| Formula | System | Theory | Remark | Stable charge q between the valence and conduction band edges of a-InGaZn4O7 [e] |
|---|---|---|---|---|
| C interstitial near the amorphous Al2O3/amorphous InGaZn4O7 interface | amorphous Al2O3 side of interface 2, depth 2.0 Å, bound to 1 Al and 2 O in the +2 charge state, 2 Al and 1 O in the 0 state | r²SCAN | one site in one model; shallow levels aren't counted; includes a wider rearrangement of the stack | 2 |
| Si_Hf defect near the interface between amorphous HfO2 and the amorphous InGaZn4O7 beneath it | site in the amorphous HfO2 film, 1.2 Å off interface 1, CN = 5 (O) | HISS | one site in one model; shallow levels aren't counted; includes a wider rearrangement of the stack | 0.00 |